According to r²SCAN, B1 Ni6 Sc2 (space group R-3m) has an electric field gradient V_zz at Sc of -0.55 ×10²¹ V/m², a η of the EFG at Sc of 0.00, a magnitude of the Sc quadrupole coupling constant of 2.93 MHz, a maximum scandium nuclear quadrupole resonance (NQR) frequency of 0.628 MHz, an electric field gradient V_zz at Ni of 1.63 ×10²¹ V/m² and a η of the EFG at Ni of 0.60. According to r²SCAN, La1 P1 S1 Y1 (space group R3m) has an imaginary dielectric function ε_2 (interband only) at 3 eV of 5.4 and an imaginary dielectric function ε_2 (interband only) at 5 eV of 7.5. At the r²SCAN level, Al1 Pt2 V1 (space group P4/mmm) shows a 5d-projected local density of states at the Fermi level per eV per platinum atom of 0.23, a 3d-projected local density of states at the Fermi level per eV per vanadium atom of 0.61 and a 3p-projected local density of states at the Fermi level per eV per aluminum atom of 0.11. At the r²SCAN level, CsLiCdP2O7 (space group Pmc21) shows a ΔE_hull of 0.0 meV atom⁻¹, a crystal binding energy relative to isolated atoms of 4.85 eV atom⁻¹ and a ρ of 3.94 g/cm3. At the r2SCAN+rVV10 level, As2 Cd1 (space group Pna21) shows a valence-band separation E_v1 − E_v2 of 0.00 eV. According to r2SCAN+rVV10, Mg2 Se6 Tl3 U1 (space group C2/m) has a maximum spin moment within an atomic sphere of 1.39 μ_B. At the r²SCAN level, Al3 Ge2 Sc3 Zn1 (space group P-62m) shows a ΔH_f of -0.62 eV atom⁻¹. According to r²SCAN, Ca1 Ir3 Sn7 (space group R-3c) has a (ρλ)_max (worst transport axis) of 77.8 ×10⁻¹⁶ Ω m². According to r²SCAN, Cu1 Fe5 Hf6 (space group Immm) has a Bader volume averaged over Hf sites of 14.1 Å^3, a Bader volume averaged over Fe sites of 17.4 Å^3 and a Bader volume averaged over Cu sites of 16.5 Å^3. At the r2SCAN+U level, Ba1 O16 V8 (space group P-1) shows a magnetization M of 0.40 μB per atom. At the r²SCAN level, Al3 Pd4 (space group R-3) shows a per-atom electron population of the occupied Pd(4d) states of 9.4, a centroid of the occupied Pd 4d PDOS (E_F = 0) of -3.73 eV, a per-atom electron population of the occupied Al(3p) states of 2.1 and a centroid of the occupied Al 3p PDOS (E_F = 0) of -4.18 eV. According to r2SCAN+rVV10, Br2 I2 O1 W1 (space group C2/m) has an elastic stiffness constant C11 of 33.5 GPa, an elastic stiffness constant C12 of 7.5 GPa, an elastic stiffness constant C13 of 2.8 GPa, an elastic stiffness constant C22 of 254 GPa, an elastic stiffness constant C23 of 8.2 GPa and an elastic stiffness constant C33 of 40.5 GPa. According to r²SCAN, SrPd7Sb2P2 (space group C2/m) has an unscreened Drude ħω_p of 4.32 eV, a minimum Drude plasma frequency over polarization directions of 3.26 eV, an energy of the lowest-lying plasmon of 13.30 eV, a plasmonic quality factor −ε_1/ε_2 at 633 nm of 0.37, a solar absorptance at zero transmittance of 41 % and a visible transmittance T_vis at a film thickness of 10 nm of 36 %. At the r2SCAN+rVV10 level, Cs2 Ga1 Hg1 I3 (space group Immm) shows a ΔH_f of -1.09 eV atom⁻¹. At the r²SCAN level, Ge6 Lu4 Zn5 (space group Cmc21) shows a first-neighbor distance r(Zn–Ge) of 2.47 Å, a shortest Ge–Ge distance of 2.49 Å and a first-neighbor distance r(Lu–Ge) of 2.83 Å. At the HSE level, K1 O8 Pa1 V2 (space group P-3m1) shows a calculated smallest direct band-gap energy E_g,dir of 4.76 eV, a calculated band gap with SOC of 4.64 eV and a calculated minimum direct band gap with spin-orbit coupling of 4.70 eV.